compound; space group; case; experiment; functional; remark; result
wurtzite BeO with 25% Zn on the cation sublattice; -; stress-free, single Be36Zn12O48 special quasirandom structure, collective polarization reversal through the hexagonal-BN-like intermediate; -; r2SCAN+rVV10; -; "spontaneous polarisation along c, taken as half the switched charge 111.7 μC/cm2; mean anion displacement relative to the cations 1.110 Å; path-averaged effective charge of an anion -1.98 e"
alpha-Al2O3; -; defect pair of Zr replacing Al and Zr replacing Al, charge +1, spin 1/2, about D3 symmetry, nucleus: Al with 6 O at 1.84 to 1.97 Å, 3.27 Å from the atom with the most spin, mean of 6 alike; -; DD-PBE0 on HSE06 geometries; -; "e²qQ/h of ²⁷Al 2.44 MHz; Voronoi spin population of the atom 0.000 electrons"
amorphous indium gallium zinc oxide with an atomic ratio of In:Ga:Zn = 3:1:1; -; mean spectrum of 8 random O atoms, defect-free, melt-quenched sample 6, broadened by 1 eV, energy scale aligned to the experimental peak of ZnO; -; r2SCAN with half a core hole; "not checked against measurements; a learned potential made the glass"; "O K-edge XAS peak cross-section (1st of 2 peaks) 1.12 Mb; peak absorption cross section at the oxygen K edge (2nd peak out of 2) 0.97 Mb"
ordered Hf0.5Zr0.5O2; #7; defect pair of H at an interstitial site and La replacing Hf, polar orthorhombic phase, Hf and Zr in alternate (001) planes, charge -1, spin 1/2, about C1 symmetry, nucleus: Zr with 7 O at 2.07 to 2.30 Å, with the most spin; -; HSE06; this charge is never the stable one; "Voronoi spin population of the atom 0.315 electrons; atomic s spin population ρ_s (PAW sphere) 0.029 electrons; p contribution to the site's PAW-sphere spin magnetisation 0.004 electrons; d-orbital spin population in the atom's PAW sphere 0.235 electrons; f-orbital spin population in the atom's PAW sphere 0.001 electrons"
4H-SiC; P63mc; Cl on C's site next to Sc on Si's site, 4H polytype, charge -1, C1 symmetry; -; HSE06 at r2SCAN's lattice; -; length of the shortest Cl–Si bond at the defect center 2.151 Å
gaseous TaF4(NiPr2)⁻; -; doublet, anion of: (diisopropylamido)tetrafluorotantalum; -; ωB97X-D3(BJ); -; "maximum Hirshfeld N_α − N_β on one F atom 0.05; Hirshfeld spin density on the diisopropylamido (NiPr2) ligand 0.09"
AuAl2; #225; -; formation enthalpy = -30.2 kcal/mol (298 K); RPBE on r2SCAN geometries; -; E_f -0.42 eV atom⁻¹
amorphous In-Ga-Zn oxide (In:Ga:Zn = 1:4:1); -; "Zn atom (bonded to 4 O; 2.94 Å from the defect) at an O vacancy holding two H (charge 0; as two H on metals; the missing O was bonded to 1 In, 1 Ga and 1 Zn; nearest metals Zn at 2.1 Å, Ga at 2.2 Å, In at 2.6 Å, Ga at 2.8 Å and Zn at 3.1 Å)"; -; LAK on r2SCAN geometries; "such values missed their lab check; a learned potential made the glass"; zinc-67 quadrupolar coupling C_Q 9.8 MHz